crystal & symmetry & system & method & average volume per atom [Å³/atom] \\
\hline
Cd4Zn2Se5Te & P3m1, no. 156 & at 1.5 GPa & N12 & 26.7 \\
LaAg5 & F-43m, no. 216 & - & PBEsol & 19.7 \\